[r2SCAN+rVV10] Na2BiSb (#19): D_calc = 5.05 g/cm^3, energy above the lowest-energy combination of other phases = 25 meV atom⁻¹, E_coh = 2.29 eV atom⁻¹
[GGA-PBE] Mg3Pd (Pnma): D_calc = 3.66 g/cm^3, energy above the lowest-energy combination of other phases = 7 meV atom⁻¹, E_coh = 2.47 eV atom⁻¹, D(E_F) = 0.43 per eV per atom
[r²SCAN] La2Be4O7 (#149): D_calc = 4.71 g/cm^3, energy above the lowest-energy combination of other phases = 102 meV atom⁻¹, E_coh = 6.45 eV atom⁻¹
[r²SCAN] RbSc(SeO4)2 (P-3): D_calc = 3.49 g/cm^3, energy above the lowest-energy combination of other phases = -30 meV atom⁻¹, E_coh = 4.37 eV atom⁻¹